First-principles data

[MN12-SX] Cs2NaTaSe4 [I-42m, no. 121]: calculated bandgap = 2.79 eV
[HSE06] TiV2Cr [P4/mmm, no. 123] (remark: without LO-TO splitting): highest phonon wavenumber at q = 0 (without LO–TO splitting) = 304 cm⁻¹
[r2SCAN] Na2PdPtP2S8 [Fmmm, no. 69]: static dielectric constant = 7.8
[HSE06] Sn6SiO8 [F-43m, no. 216], at p = 5 GPa: lowest Γ-point phonon frequency excluding acoustic modes (imaginary reported as negative) = -78.95 cm⁻¹
[LDA] Nb3Pd [Pm-3n, no. 223]: volume = 16.5 Å³/atom
[LDA] Cs2HgSnTe4 [I-42m, no. 121]: lowest Γ-point phonon frequency excluding acoustic modes (imaginary reported as negative) = 24.33 cm⁻¹
[PBEsol] Co2PtNi [I4/mmm, no. 139]: magnetization M = 1.14 Bohr magnetons per atom
[v2-sregTM] Ca2MgSe3 [Immm]: harmonic average of the effective mass of holes over crystal directions = 0.428 m_0